Calculated properties

We ran DFT-HSE06 on the complex formed by Ga on the Al site and Hf on the Al site in AlN (spin-1/2 center with charge 0 and roughly C1 symmetry) and found that its integrated spin density summed over all Al sites is 0.34 electrons, its integrated spin density summed over all Ga sites is 0.01 electrons, its integrated spin density summed over all Hf sites is 0.32 electrons and its integrated spin density summed over all N sites is 0.32 electrons.
When the complex formed by Cl on the O site and Hf on the Al site in α-Al2O3 (spin-1/2 center with charge +1 and roughly C1 symmetry) is calculated with DFT-HSE06, the integrated spin density summed over all Al sites is 0.05 electrons, the integrated spin density summed over all Cl sites is 0.06 electrons, the integrated spin density summed over all Hf sites is 0.63 electrons and the integrated spin density summed over all O sites is 0.26 electrons.
We ran r2SCAN on HSE06 geometries on the complex formed by Al on the Si site and an O vacancy in hafnon (HfSiO4) (net charge 0, electron spin 1/2, roughly Cs local symmetry) and found that its integrated spin density summed over all Al sites is 0.41 electrons, its integrated spin density summed over all Hf sites is 0.27 electrons, its integrated spin density summed over all O sites is 0.32 electrons and its integrated spin density summed over all Si sites is 0.01 electrons.